- trigonal Si3GeSn2 (space group P3m1, no. 156): SevenNet-0 (machine-learned potential) min. optical phonon freq. at Γ (imag. as negative) 28.54 1/cm
- NbSiC2 (space group R3m): PET-OMAD-S (machine-learned potential) min. optical phonon freq. at Γ (imag. as negative) 143.6 1/cm
- tetragonal Zn5S2Se2Te (space group I-4m2, no. 119): AM05 min. optical phonon freq. at Γ (imag. as negative) 41.20 1/cm
- tetragonal lithium manganese arsenate (space group I-4, no. 82): PET-OMat-S (machine-learned potential) min. optical phonon freq. at Γ (imag. as negative) 161.2 1/cm
- monoclinic ordered NiP0.5As0.5 (space group C2/m, no. 12): GGA-PBEsol min. optical phonon freq. at Γ (imag. as negative) 64.46 1/cm
- tetragonal Ti2CoAl3 (space group P4mm, no. 99): GGA-PBEsol min. optical phonon freq. at Γ (imag. as negative) 119.4 1/cm
- orthorhombic Zr2NbCN2 (space group Imm2, no. 44): PET-MAD-S 1.6 (machine-learned potential) min. optical phonon freq. at Γ (imag. as negative) 146.3 1/cm
- tetragonal Ag4TiS4 (space group I-42m, no. 121): PET-MAD-S 1.6 (machine-learned potential) min. optical phonon freq. at Γ (imag. as negative) 18.07 1/cm